Computed values

Calculations on the (110) surface of TlBa5I4 [I4/m] with r2SCAN yield a work function of 1.8 eV.

Calculations on the (511̄) surface of monoclinic Fe₈Co₂Si (iron cobalt silicide) [C2/m, #12] with r2SCAN yield a work function of 4.8 eV.

With r2SCAN, we obtain for the (101̄) surface of monoclinic La₃Nb₈O₂₄ (lanthanum niobium oxide) [C2/m, #12] a work function of 3.2 eV.

With r2SCAN, we obtain for the (010) surface of orthorhombic Ba₄ZnO (barium zinc oxide) [Cmcm, #63] a work function of 2.4 eV.

Calculations on the (01-13) surface of Ti2Nb3Mo4 [P-3m1] with r2SCAN+rVV10 yield a work function of 3.8 eV.

Calculations on the (111̄) surface of monoclinic Ba₃LaO₄ (barium lanthanum oxide) [C2/m, #12] with r2SCAN+rVV10 yield a work function of 2.4 eV.

Calculations on the (103) surface of tetragonal BaSc₂O₂ (barium scandium oxide) [I4/mmm, #139] with r2SCAN+rVV10 yield a work function of 2.8 eV.

Calculations on the (0001) surface of hexagonal Ta₃AlB₈ (tantalum aluminum boride) [P6/mmm, #191] with r2SCAN yield a work function of 4.7 eV.

With r2SCAN, we obtain for the (101) surface of orthorhombic MnNiAs (manganese nickel arsenide) [Pnma, #62] a work function of 4.1 eV.

Calculations on the (122) surface of orthorhombic FeCo₂B (iron cobalt boride) [Pnma, #62] with r2SCAN yield a work function of 4.7 eV.

Calculations on the (321) surface of Fe5Al2B [I4/mcm] with r2SCAN yield a work function of 4.4 eV.

With r2SCAN, we obtain for the (100) surface of tetragonal intermetallic Nb₃Al₂ [P4/mbm, #127] a work function of 3.9 eV.

With r2SCAN, we obtain for the (211) surface of FeB-type ZrGe a work function of 3.8 eV.

Calculations on the (101) surface of tetragonal intermetallic K₂Ga₃ [I4/mmm, #139] with r2SCAN yield a work function of 1.9 eV.

With r2SCAN, we obtain for the (010) surface of orthorhombic Mo₂BC [Cmcm, #63] a work function of 4.1 eV.

With r2SCAN, we obtain for the (100) surface of Sc2Al3 [Fdd2] a work function of 3.8 eV.

With r2SCAN, we obtain for the (100) surface of orthorhombic Sc₂Si₃ (scandium silicide) [Fdd2, #43] a work function of 3.6 eV.

With r2SCAN, we obtain for the (211) surface of Fe8Co [I4/mmm] a work function of 4.2 eV.

With r2SCAN, we obtain for the (001) surface of tetragonal intermetallic BaIrIn₆ [P4/mmm, #123] a work function of 2.9 eV.

Calculations on the (10-12) surface of BaZnPb [P63/mmc] with r2SCAN+rVV10 yield a work function of 3.4 eV.

With r2SCAN, we obtain for the (202̄1) surface of CaCu5-type Cu₅La a work function of 3.4 eV.

With r2SCAN, we obtain for the (011) surface of orthorhombic HfMoN₂ (hafnium molybdenum nitride) [Pnma, #62] a work function of 2.9 eV.

With r2SCAN, we obtain for the (114) surface of tetragonal intermetallic Sc₅Ga₂Bi [I4/mcm, #140] a work function of 3.6 eV.

With r2SCAN, we obtain for the (201̄) surface of monoclinic Cr₂TiTe₄ (chromium titanium telluride) [C2/m, #12] a work function of 4.7 eV.

With r2SCAN+rVV10, we obtain for the (151) surface of Er2NiIn2Sn4 [Cmmm] (no spin) a work function of 4.1 eV.

Calculations on the (112) surface of tetragonal intermetallic Zr₂Cu [I4/mmm, #139] with r2SCAN yield a work function of 3.5 eV.

With r2SCAN, we obtain for the (100) surface of TiTa3C4 [I4/mmm] a work function of 3.5 eV.

Calculations on the (310) surface of FeCo4Al [C2/m] with r2SCAN yield a work function of 4.8 eV.

Calculations on the (02-21) surface of Hf2MoAl3 [R-3m] with r2SCAN yield a work function of 3.9 eV.

With r2SCAN, we obtain for the (011) surface of orthorhombic intermetallic Er₆Ni₂Sn [Immm, #71] (spin-restricted) a work function of 3.3 eV.

With PBEsol, we obtain for the (103) surface of tetragonal CuHfSiAs [P4/nmm, #129] a work function of 4.4 eV.

Calculations on the (210) surface of NbOsB [Pbam] with r2SCAN yield a work function of 4.4 eV.